Computed values

1. triclinic Al₂BaSe₆Si (P1), +2.4% biaxial strain in the (010) plane, other dimensions held: SCAN theoretical smallest direct gap 3.143 eV
2. Mg2InSbN4 (Pmn21): PBEsol arithmetic mean of the Voigt and Reuss shear moduli 59.07 GPa, Young's modulus (Voigt–Reuss–Hill average) 153.3 GPa, ν (Hill average) 0.297, longitudinal sound speed in the polycrystalline material 6.344 km s⁻¹, isotropic aggregate VS 3.408 km s⁻¹, Debye temperature from elastic constants 470.9 K